Computed values

Crystal; Space group; System; Theory; Result
Zn2Al; P-3m1; -; DFT-PBEsol; volume per atom 14.8 Å³ per atom
BeZn2CdTe4; I-4; H_i; the study of a defect (r2SCAN+rVV10, against HSE06's band edges); ΔHf of the defect at EF = E_VBM + Eg/2 in its most favorable growth limit 1.70 eV